Zn4Ni5Ir (P4/mmm) was studied in vdW-DF2 (remark: doubtful: it includes the strain energy of another functional's geometry), where its formation energy equals -0.04 eV atom⁻¹.
Rh4InSe8 (F-43m) was studied in r²SCAN+D3(BJ)-ATM, where its formation energy equals -0.52 eV atom⁻¹.
Within PBEsol, ordered CdS0.8Se0.2 (I-4) is found to have a formation energy of -0.63 eV atom⁻¹.
Within LDA, Co2ZrGe2 (I4/mmm) (remark: doubtful: it includes the strain energy of another functional's geometry) is found to have a formation energy of -0.60 eV atom⁻¹.
Within r²SCAN+D3(BJ), cubic TiS2 (Fd-3m) is found to have a formation energy of -1.58 eV atom⁻¹. In experiments on TiS2 (α, P-3m1), the formation enthalpy is -97.3 kcal/mol, or -1.41 eV/atom (298 K).
In2ZnRh2 (P4/mbm) was studied in r²SCAN+SOC (remark: doubtful: it includes the strain energy of another functional's geometry), where its formation energy equals -0.44 eV atom⁻¹.
As2Sb2TeSe2 (Pm) was studied in LDA (remark: doubtful: it includes the strain energy of another functional's geometry), where its formation energy equals -0.08 eV atom⁻¹.
Within PET-OMat-S (machine-learned potential), YNbSi (I4/mmm) is found to have a formation energy of -0.63 eV atom⁻¹.
Within PET-OMat-S (machine-learned potential), Nb2CuC (P63/mmc) is found to have a formation energy of -0.24 eV atom⁻¹.
AuLaS2 (Pmma) was studied in MS1 (remark: doubtful: it includes the strain energy of another functional's geometry), where its formation energy equals -1.39 eV atom⁻¹.
RhRu (P-3m1) was studied in r2SCAN, where its formation energy equals -0.01 eV atom⁻¹.
Within SevenNet-0 (machine-learned potential), Cu4Pt6WMo (I4/mmm) is found to have a formation energy of -0.25 eV atom⁻¹.